| Compound | Case | Theory | Remark | Result |
|---|---|---|---|---|
| Si(001)-2×1 with all other surface sites capped by H | band of the wag of GeH2 bonded to two Si (mixed with the twist of GeH2 bonded to two Si; one mode per cell) at the reacting site before the step Cl* + H* → HCl(g) (with one atom from each of two neighbouring top atoms that aren't dimerised (SiH-Cl and GeH-H); each site atom also has an outer H), simulation cell of 2.4 nm² | r²SCAN+rVV10 | not checked against measurements; this method's intensities are noisy on Si and Ge, and weak ones by twofold or more | absolute IR intensity A per cell (E-field perpendicular to the surface) 0.0 km/mol |
| α-cristobalite SiO2(101) with 4.9 single silanols per nm² | band of the skeletal bend at CH bonded to two C and Hf (mixed with the bend of CH bonded to two C and Hf; skeletal bend at HfH bonded to five C, N and O; the higher in wavenumber of 2 such; 2 modes per cell) at the reacting site after the step O-Hf(C5H5)(NMe2)2* → O-HfH(C5H5)(NMe2)* + MeN=CH2 (earlier: HfCp(NMe2)3 binds at O-H and loses NMe2 as HNMe2), 1.6 nm² cell | GGA-PBEsol | not checked against measurements; the product may have lower forms; rough, from few k-points | infrared band strength per cell, summed over the two in-plane axes 2.5 km/mol |